Within GGA-PBE, CrTi2HfN4 (Pmmm) (+2% isotropic strain within the (001) plane) is found to have an average DOS within approximately ±0.2 eV of the Fermi level of 0.408 states/eV per atom, a spin polarization P close to the Fermi level of -5.43 % and a highest spin magnetic moment among all atomic sites of 2.059 μB. Within r²SCAN, TiVO4 (Pc) (remark: doubtful: it includes the strain energy of another functional's geometry) is found to have a formation enthalpy of -2.98 eV per atom.